compound	space group	method	result
GaRhSe₃	R3m, no. 160	hybrid DFT (HSE06)	computed smallest direct gap 1.72 eV
ordered Ga₀.₅Al₀.₅N	Pmc2₁, no. 26	hybrid DFT (HSE06)	computed smallest direct gap 4.38 eV; computed fundamental gap including spin–orbit effects 4.37 eV